Simulation summary

Within r2SCAN, YNi2CuGa4(11-20) in R-3m (t_film = 6.1 Å) is found to have a surface energy γ of 1.24 J/m2.
RhPdAs(100) in P4/nmm (t_film = 5.8 Å) was studied in HISS, where its electronic density of states near the Fermi level (within about 0.2 eV) equals 0.337 states/eV per atom.
Al3PAs2 in I-4m2 was studied in r2SCAN, where its median of the energy distribution of optical transitions equals 4.993 eV.
A neutral Pd vacancy (next to 8 Au and 4 Pd) in Pd3Au4Cu in C2/m (32-atom cell, from the pure elements) was studied in r2SCAN+SOC (remark: doubtful: it includes the strain energy of another functional's geometry), where its formation energy equals 1.02 eV.
Ti3Nb3Ir2 in Pmm2 was studied in r2SCAN+D3(BJ), where its electronic density of states near the Fermi level (within about 0.4 eV) equals 0.821 states/eV per atom.
Cr2C in R-3m was studied in PBEsol, where its electronic density of states near the Fermi level (within about 0.2 eV) equals 0.831 states/eV per atom and its average vF equals 3.210 10⁵ m/s.
Within HSE06, CuPS3 in C2/m is found to have an a of 10.56 Å, a lattice parameter b of 6.596 Å, a c-axis length of 7.824 Å, a mass density of 2.848 g cm⁻³, a mean nearest-neighbor separation of 2.093 Å and a β (conventional cell) of 125.3 degrees.
Within PBEsol, Pb3SnS3Se in R3m is found to have a lowest optical-branch frequency at the BZ center (negative for an imaginary mode) of 35.62 cm-1.